Computed values

We ran PBEsol on Li3PS4 (lithium thiophosphate) (I-42m, tetragonal) and found that its hole conductivity effective mass (directional harmonic mean) is 1.278 m_e.
We ran PBE on bismuthinite (Bi2S3) (Pnma) and found that its hole conductivity effective mass (directional harmonic mean) is 0.877 m_e.
When Na2CO3 (sodium carbonate) (C2/m, monoclinic) (+0.75% isotropic strain within the (001) plane) is calculated with PBEsol+D3(BJ) (remark: doubtful), the hole conductivity effective mass (directional harmonic mean) is 2.995 m_e.
When cubic barium chloride (+0.5% [001] uniaxial strain) is calculated with GLLB-SC (remark: doubtful), the hole conductivity effective mass (directional harmonic mean) is 1.327 m_e.